First-principles data

r²SCAN+rVV10 run on Li-Nb-Rh-Pt compound Li2Nb8Rh7Pt2 [I4/mmm, #139] finished: volume = 15.3 Å³/atom
HSE06 hybrid DFT run on HfNF [P2_1/m, #11] finished: calculated least direct gap = 3.46 eV